LDA gives polar orthorhombic (Pca21) Hf0.5Zr0.5O2 with C on 6.25% of the cation sites (fully relaxed, one Hf15Zr15C2O64 special quasirandom structure (SQS), single-domain, x_1 along the long axis and x_3 along P, with P referenced to fluorite) (remark: not checked against measurements) a piezoelectric charge coefficient (d33) of -1.2 pm/V, a piezoelectric charge coefficient (d31) of -1.2 pm/V, a piezoelectric charge coefficient (d32) of -1.9 pm/V, a piezoelectric charge coefficient (d15) of -1.4 pm/V, a piezoelectric charge coefficient (d24) of 7.4 pm/V and an effective d33,f of a film clamped by its substrate, along c of -2.31 pm/V. transition-state theory on r2SCAN+rVV10 gives the reaction O-H* + MoOCl4 → O-MoOCl3* + HCl on methylated amorphous SiO2 as a model for SiOCH, with 2.8 Si–CH3 nm⁻² and 1.4 OH nm⁻² (10 Pa gas pressure, 1.45 nm² cell) (remark: this method missed its lab check on sticking probabilities; one patch of a glass that a learned potential made; the slab may have a lower form) a log10 of the site-normalized net reaction rate in s⁻¹ at 150 °C, with competing channels neglected of 1.0, a log10 of the site-normalized net reaction rate in s⁻¹ at 250 °C, with competing channels neglected of 0.6, a log10 of the site-normalized net reaction rate in s⁻¹ at 350 °C, with competing channels neglected of 0.4 and a log10 of the site-normalized net reaction rate in s⁻¹ at 450 °C, with competing channels neglected of 0.3. optB88-vdW//rev-vdW-DF2 gives the reaction CH2N* → CH2* + N* on Cu(111) (remark: the same calculation in rev-vdW-DF2 missed its lab check) a reaction barrier measured from the adsorbed reactant of 2.37 eV. PBEsol gives diffusion of the Si vacancy along the coherent interface of C54 TiSi2(001) with O-terminated α-quartz SiO2(0001) (matched at 1:1 surface cells, rotated by 0.1°, SiO2 strained by -2.9% and -3.4%, with a the shortest axis and c the longest) (remark: the same calculation in r2SCAN missed its lab check; an idealized interface) a segregation energy relative to the same defect in bulk TiSi2 (negative = favourable) of -2.61 eV. r²SCAN predicts that silicon-on-titanium-site plus titanium monovacancy pair in TiSi (titanium monosilicide) (Pnma, orthorhombic) (remark: not checked against measurements; its lowest form is 2 × Ti vacancy plus Si interstitial; a lower path may exist; uses lower magnetic states in which it wasn't relaxed) has an a-axis migration volume of 4.9 Å³, a Vineyard attempt frequency along a of 39 THz and an absolute value of the saddle-point imaginary phonon frequency for diffusion along a of 3.7 THz. HSE06 + transition-state theory with r2SCAN prefactors predicts that oxygen vacancy in amorphous In–Ga–Zn–O (In:Ga:Zn = 1:4:1) (N = 174 atoms, sample 8) (remark: a learned potential made the glass; not checked against measurements) has an Ea from an Arrhenius fit of the defect diffusivity over 100–400 °C, charge state +2 of 1.29 eV and a lg(D0 / cm² s⁻¹), charge state +2, Arrhenius fit over 100–400 °C of -1.2. r²SCAN gives an H atom (neighbours Ga at 1.68 Å (which has 3 O), In at 1.92 Å (4 O); nearest O at 2.67 and 2.71 Å) at an O vacancy holding one H (charge 0; as H on metal; the missing O was bonded to 3 In and 1 Ga; nearest metals In at 1.9 Å, Zn at 2.1 Å, In at 2.3 Å, Ga at 3.0 Å and Ga at 3.5 Å) in a-InGaZnO4 at a low density of 5.53 g/cm³ (remark: a learned potential made the glass; this form is never the stable one in HSE06) a s-orbital spin population in the atom's PAW sphere of 0.002 electrons. r2SCAN-D4//ωB97X-D3(BJ) gives the gas-phase dissociative ionization e⁻ + MoMeF5 → MoF5 + CH3⁺ + 2 e⁻ (remark: not checked against measurements) a 0 K thermochemical limit for the reaction of 11.37 eV. ωB97M-V//ωB97X-D3(BJ) predicts that WOF4(AsH3) → WOF3(AsH3) + F (gas phase) (remark: not checked against measurements) has a BDE at 0 K of 5.05 eV. a collision-limit estimate on ωB97M(2)//PBE0-D3(BJ) predicts that the gas-phase reaction Rh(acac)(C2H4)2 → Rh(C2H4)2 + acac (acac: acetylacetonato) (remark: not checked against measurements) has a maximum possible log10 k∞ at 200 °C, k∞ in s⁻¹ of -21.7, a maximum possible log10 k∞ at 300 °C, k∞ in s⁻¹ of -14.1 and a maximum possible log10 k∞ at 400 °C, k∞ in s⁻¹ of -8.9. PBEsol ΔSCF on r2SCAN+rVV10 geometries predicts that an N atom (bonded to H, C and Si, and to Al of the surface; one of 2 alike) of intact adsorbed SiH2(NHtBu)2 on clean α-Al2O3(0001) surface (adsorbed at a surface density of 0.73 × 10¹⁴ per cm²) (remark: not checked against measurements; partly dissociated, with a bond stretched by over 18%; a bond of the surface opens) has a core-level N 1s binding-energy shift (relative to N bonded to H, C and Si in gaseous SiH2(NHtBu)2) of -0.10 eV. transition-state theory on PBE0-D3(BJ) with Lindemann falloff predicts that the gas-phase reaction W((CH3)3CN)2(N(CH3)2)2 → W((CH3)3CN)2(CH3NCH2) + HN(CH3)2 (remark: the same calculation in ωB97M-V missed its lab check on main-group rates; the saddle lies below the separated products; a species has a lower, rearranged form) has a log k upper limit (base 10, k in s⁻¹) at 300 °C and 100 Pa N2 of -5.3.